PBEsol run on BC8 elemental silicon (remark: without LO-TO splitting) finished: ω_max(Γ) = 458 1/cm; vs experimental value: Si (Fd-3m): highest zone-centre phonon = 520 cm⁻¹ (Raman scattering)